[r²SCAN+D3(BJ)] BiGaSe3 (R3m): calculated band gap Eg = 0.4 eV
[r2SCAN] tetragonal ordered Mg₀.₅Hg₀.₅Se (I4̄2d), under uniaxial strain of +2% in the [001] direction: average volume per atom = 28 Å³ per atom
[MACE-MPA-0 (machine-learned potential)] orthorhombic Ga₃In₂N₂As₃ (Imm2) (remark: doubtful: it relaxed to a cell whose proportions differ from the given one's by over 8%): average volume per atom = 20 Å³ per atom
[optB88-vdW] rhombohedral ordered Sn₀.₆Ge₀.₄ (R3m): average volume per atom = 31 Å³ per atom
[PBEsol] orthorhombic PtRu (Pmma): DOS within ~0.2 eV of EF = 1.530 states/eV per atom, average Fermi velocity = 3.111 10⁵ m/s, direction-averaged ωp = 6.277 eV, direction-averaged resistivity scaling figure of merit (ρ0λ) = 5.341 10⁻¹⁶ Ω m²
[LAK] tetragonal NbHfSc₂O (P4/mmm) (remark: doubtful: it includes the strain energy of another functional's geometry): E_form = -1.1 eV/atom
[PBEsol on HSE06 bands + SOC] BiP3 (R3): direction-averaged μe at 300 K = 47.58 cm² V⁻¹ s⁻¹, basal-plane electron mobility at 300 K = 39.58 cm² V⁻¹ s⁻¹, μe,∥c (300 K) = 63.60 cm² V⁻¹ s⁻¹
[r2SCAN] orthorhombic ZnHgCdS₃ (Imm2): lowest optical phonon frequency at Γ (imaginary shown as negative) = 28.43 cm^-1, average lattice thermal conductivity at 300 K = 1.810 W/(m K), lattice thermal conductivity (κxx + κyy + κzz)/3 at 300 K with one isotope per element = 1.843 W/(m K)
[r2SCAN] CoBi2O6 (P-31m) (remark: doubtful: two programs disagree under PBEsol): magnetic moment = 0.3 μB/atom
[LDA] cubic TaCsN₂ (Fd3̄m), at the lattice parameters of CsVN₂: lowest optical phonon frequency at Γ (imaginary shown as negative) = -369.9 cm^-1
[r2SCAN] tetragonal GaTlCu₂S₄ (I4̄) (remark: without LO-TO splitting): highest phonon wavenumber at q = 0 (without LO–TO splitting) = 323 cm^-1
[LDA] rhombohedral AuScO₂ (R3̄m) (remark: doubtful): me* = 0.63 m0
[MACE-MPA-0 (machine-learned potential)] CdHgSTe (R3m): lowest optical phonon frequency at Γ (imaginary shown as negative) = 21.79 cm^-1
[PET-MAD-S 1.6 (machine-learned potential)] rhombohedral CoNi₃Nb₂ (R3̄m), pressurized to 10 GPa (remark: without LO-TO splitting): highest phonon wavenumber at q = 0 (without LO–TO splitting) = 410 cm^-1
[optB88-vdW] tetragonal TlZr₂ (I4/mmm): average volume per atom = 23 Å³ per atom
[r2SCAN] rhombohedral AlGa₂In₂As₅ (R3m), at the lattice parameters of In₂Ga₂AlP₅: average nearest-neighbor distance ⟨dNN⟩ = 2.403 Å, average As-site bond length (4 nearest neighbors) = 2.446 Å